Calculated properties

Compound  Case  Functional  Remark  est. post-escape outward K.E. of InCl(OH) (recoil energy 14.02 eV) [eV]  est. post-escape outward K.E. of InCl(OH) (recoil energy 14.5 eV) [eV]
restructured form of amorphous InGaZnO4 with OH, subsequently with OH swapped for Cl at 3.4/nm²  recoil ejection of InCl from the surface, kick along the outward normal to the group InCl as a whole, which has 4 In-O bonds to the surface and whose In lies 1.89 Å below the highest atom, 1.16 nm² cell at 0 K  r²SCAN molecular dynamics  not checked against measurements; a learned potential made the glass  1.18  2.38